{"compound": "Sr2HfPbO6", "space_group": "Fm-3m", "system": "at 4.5 GPa", "method": "r²SCAN", "remark": "doubtful", "orientationally averaged effective hole mass (harmonic average) [m_0]": 1.233}
{"compound": "trigonal Mg2Br3I", "space_group": "P3m1, No. 156", "system": "+3% uniaxial strain along [11-20]", "method": "PBE+D3(BJ)", "strain energy Es [meV atom⁻¹]": 3.665, "tension-positive uniaxial stress [GPa]": 1.395}
{"compound": "BiSbS3", "system": "sheet", "method": "GGA-PBEsol", "electron affinity (EA) [eV]": 5.13}
{"compound": "monoclinic HfVO4", "space_group": "P21, No. 4", "system": "spins ferromagnetic", "method": "GGA-PBEsol", "total magnetic moment per atom [μB/atom]": 0.17}